Q: What does HSE06@PBE give for ordered W0.25Mo0.75Te2 (Pmm2) (+1.6% biaxial strain in (010), no Poisson relaxation)?
A: The calculated band gap is 1.09 eV.

Q: What does PBE+D3(BJ) give for PtSeTe (P3m1) (at 1 gigapascals)?
A: The lattice constant a is 3.915 angstrom, the cell length c is 4.857 angstrom, the crystallographic density Dx is 10.35 g/cm3, the mean nearest-neighbour distance is 2.605 angstrom, the minimum first-shell coordination distance d_min of Se is 2.582 angstrom and the distance from Se to its farthest first-shell neighbor is 2.582 angstrom.